Computed values

With DFT-r2SCAN, we obtain for Ca2Pd4ZnSb3 (P-4m2, no. 115) a R(450 nm) of 40 %, a R(550 nm) of 52 %, a R(633 nm) of 58 % and a R(650 nm) of 59 %. Calculations on C6H18Cl4P2W (P21/c, no. 14) with r2SCAN+rVV10 yield a 3p orbital population per Cl atom (occupied states) of 5.4 and a Cl 3p-band center vs. VBM (occupied states) of -3.28 eV.